{"compound": "a-InGaZnO₄ cooled at a rate of 270 × 10¹² K/s", "system": "Zn atom (bonded to 4 O; 3.34 Å from the defect) at interstitial H (charge -1; as H on metal; nearest metals Zn at 1.6 Å, Ga at 2.4 Å, Ga at 2.6 Å, Zn at 3.3 Å and Zn at 3.4 Å)", "method": "LAK on r2SCAN geometries", "remark": "such values missed their lab check; a learned potential made the glass; usually not the lowest form at this charge; includes a lasting rearrangement of the glass", "⁶⁷Zn quadrupole coupling C_Q (eQV_zz/h) [MHz]": 29.4}